SrCaCo2O5 (space group Pmmm) by GGA-PBEsol -> formation energy -1.90 eV/atom
Bi3InGa2N6 (space group P3m1) by optB88-vdW (remark: doubtful: it includes the strain energy of another functional's geometry) -> formation energy 0.19 eV/atom
TiMoCN (space group P3m1) by rev-vdW-DF2 -> formation energy -0.69 eV/atom
PtNiGe2 (space group Pmc21) by LDA -> formation energy -0.45 eV/atom
6H-SiC, starting from P63mc structure 2 by LDA (remark: doubtful: it includes the strain energy of another functional's geometry) -> formation energy -0.30 eV/atom; vs observed: formation enthalpy -65.2 kJ/mol (6H, 298 K)
A15 Mo3Si (space group Pm-3n) by BLYP -> formation energy -0.16 eV/atom; vs observed: formation enthalpy -116.3 kJ/mol (cubic, 298 K)
Mo2SiGe3 (space group Amm2) by PBE+SOC (remark: doubtful: it includes the strain energy of another functional's geometry) -> formation energy -0.21 eV/atom
In3Li5O4 (space group Pm) by TPSS (remark: doubtful: it includes the strain energy of another functional's geometry) -> formation energy -1.24 eV/atom